Calculations on H2O adsorbed on Rh(111) precovered with 11.9 F per nm² (1.01 nm² cell) with rev-vdW-DF2 yield a nearest surface Rh distance from adsorbate O of 2.07 Å and an O–H bond length in the adsorbate of 1.00 Å.